DFT results

Zr2Co2Ag in No. 71 by PBEsol+DMFT => largest long-lived d-shell local moment in the paramagnetic state 0.229 Bohr magnetons, maximum instantaneous local moment of a d shell 1.454 Bohr magnetons, quasiparticle mass enhancement 1/Z 1.287
AlBAs2 in No. 115, ε_[001] = -0.8%, uniaxial by r2SCAN => strain energy 0.602 meV/atom, uniaxial stress (+ tensile, − compressive) -1.307 GPa
Mo5RuAgAl in No. 25 by rev-vdW-DF2 => average volume per atom 15.3 Å3/atom
Co2NbSi2 in No. 139 by mBEEF => average volume per atom 12.3 Å3/atom
CaIn3 in No. 221 by r2SCAN (remark: doubtful) => average electron speed at the Fermi level 10.04 10⁵ m/s
YTlSSe in P-6m2, -3.6% uniaxial strain along [0001] by PET-MAD-S 1.6 (machine-learned potential) (remark: without LO-TO splitting) => highest-frequency Γ mode without LO–TO splitting 275 1/cm
BaRuNiGe2 in No. 119 by LDA => average volume per atom 19.5 Å3/atom
In4BiSb3S12 in No. 6 by r2SCAN+D3(BJ)-ATM (remark: doubtful) => mh* (harmonic average over directions) 1.357 mₑ
B3As2Sb in No. 115 by HSE06 => calculated direct gap Eg,dir 1.275 eV
YPd in No. 63 by HSE03 => electronic DOS in a window of about ±0.2 eV centered on the Fermi energy 0.585 states/eV per atom, average electron speed at the Fermi level 5.222 10⁵ m/s
In5AlSb5As in P3m1 by PET-OMAD-S (machine-learned potential) => average volume per atom 32.6 Å3/atom
GeC in R-3m, -1.5% biaxial strain in the (0001) plane, other dimensions held by mBJ => calculated bandgap energy 0.93 eV
SrMg2N2 in No. 164, ε_[1-100] = -1.5%, uniaxial by r2SCAN => average volume per atom 14.2 Å3/atom
half-Heusler TiPtGe, under 12 GPa pressure by PBEsol (remark: without LO-TO splitting) => highest-frequency Γ mode without LO–TO splitting 280 1/cm
WSi3C4 in Amm2, -1.5% biaxial strain in the (001) plane by r2SCAN => lowest zone-centre optic mode frequency (negative when imaginary) 143.5 1/cm
LiInSeTe in R3m by PBEsol => lowest zone-centre optic mode frequency (negative when imaginary) 39.36 1/cm